{"compound": "a-SiO2 with an OH site density of 4.1 sites/nm²", "system": "reaction [C10H22Si]H* + RuO4 → [C10H22Si]ORuO2(OH)* at a full inhibitor layer of (dimethylamino)dimethyl(octyl)silane (bound by SiMe2(nOct)(NMe2) + H* → SiC10H23* + C2H7N; 2.8 per nm²), 1.45 nm² cell, gas at 10 Pa", "method": "transition-state theory on optB88-vdW//r²SCAN+rVV10", "remark": "not checked against measurements; one patch of a glass that a learned potential made; the reference layer relaxed to a lower form; the slab has a lower form; with estimated vibrations", "Arrhenius activation energy for reaction from the adsorbed state (250 °C) [eV]": 0.97, "log10 k_fwd (k_fwd in s⁻¹, adsorbed reactant) at 250 °C": 3.1, "log10 of the backward rate constant (s⁻¹) at 250 °C": -0.3, "log10 of the reactive sticking coefficient at 250 °C": -7.1}
{"compound": "clean (110) facet of W", "system": "reaction WF6 → WF5* + F* at a full inhibitor layer of aniline (bound by aniline → C6H6N* + ½ H2; 2.7 per nm²), less one molecule per cell,, 1.48 nm² cell, gas at 10 Pa", "method": "transition-state theory on rev-vdW-DF2//r²SCAN+rVV10", "remark": "not checked against measurements; with estimated vibrations", "Arrhenius activation energy for reaction from the adsorbed state (400 °C) [eV]": 0.20, "log10 k_fwd (k_fwd in s⁻¹, adsorbed reactant) at 400 °C": 11.7, "log10 of the backward rate constant (s⁻¹) at 400 °C": 11.0, "log₁₀ of the forward reaction rate per surface site (s⁻¹) at 400 °C, back reaction ignored": 4.1}
{"compound": "amorphous HfO2 with 6.7 OH per nm²", "system": "reaction Hf(NMe2)4 → HfC8H24N4(H)* (in which the surface's O-H bond parts, with what it took from the surface in brackets; Hf(NMe2)4 = tetrakis(dimethylamido)hafnium) at a full inhibitor layer of 1-hexyne (bound by BuCCH + OH* → C6H9* + H2O; 5.0 per nm²), 1.19 nm² cell, gas at 10 Pa", "method": "transition-state theory on optB88-vdW//r²SCAN+rVV10", "remark": "not checked against measurements; a higher saddle may lie on the way; an unconfirmed saddle; one patch of a glass that a learned potential made; the inhibitors move aside, over an unknown barrier; with estimated vibrations", "Arrhenius activation energy for reaction from the adsorbed state (250 °C) [eV]": 2.86, "log10 k_fwd (k_fwd in s⁻¹, adsorbed reactant) at 250 °C": -17.6, "log₁₀ of the forward reaction rate per surface site (s⁻¹) at 250 °C, back reaction ignored": -24.6}
{"compound": "clean (0001) facet of Ru", "system": "reaction C4H11O3Si* + H2 → Si(nBu)(OH)3 + H* at a full inhibitor layer of butyltrihydroxysilane (bound by Si(nBu)(OH)3 → SiC4H11O3* + ½ H2; 5.1 per nm²), 1.57 nm² cell, gas at 10 Pa", "method": "transition-state theory on rev-vdW-DF2//r²SCAN+rVV10", "remark": "r2SCAN+rVV10 missed its lab check on layers' densities and losses", "Arrhenius activation energy for reaction from the adsorbed state (250 °C) [eV]": 0.61, "log10 k_fwd (k_fwd in s⁻¹, adsorbed reactant) at 250 °C": 7.0, "log10 of the reactive sticking coefficient at 250 °C": -8.2}
{"compound": "clean (111) facet of Cu", "system": "reaction AlEt3 → C6H14Al* + H* (by C-H scission; AlEt3 = triethylaluminium) at a full inhibitor layer of aniline (bound by aniline → C6H6N* + ½ H2; 5.4 per nm²), less one molecule per cell,, 1.48 nm² cell, gas at 10 Pa", "method": "transition-state theory on rev-vdW-DF2//r²SCAN+rVV10", "remark": "not checked against measurements; with estimated vibrations", "Arrhenius activation energy for reaction from the adsorbed state (250 °C) [eV]": 1.11, "log10 k_fwd (k_fwd in s⁻¹, adsorbed reactant) at 250 °C": 1.8, "log10 of the backward rate constant (s⁻¹) at 250 °C": 11.1, "log10 of the reactive sticking coefficient at 250 °C": -10.7}
{"compound": "clean TiN(100)", "system": "reaction Mn(iPr-amd)2 → Mn(iPr-amd)* + iPr-amd* (Mn(iPr-amd)2 = bis(N,N'-diisopropylacetamidinato)manganese), 1.78 nm² cell, gas at 10 Pa", "method": "transition-state theory on rev-vdW-DF2//r²SCAN+rVV10", "remark": "this method missed its lab check on sticking probabilities; from a constrained structure, not a true saddle; with estimated vibrations", "Arrhenius activation energy for reaction from the adsorbed state (250 °C) [eV]": 0.99, "log10 k_fwd (k_fwd in s⁻¹, adsorbed reactant) at 250 °C": 5.4, "log10 of the backward rate constant (s⁻¹) at 250 °C": -0.2, "log₁₀ of the forward reaction rate per surface site (s⁻¹) at 250 °C, back reaction ignored": 4.1}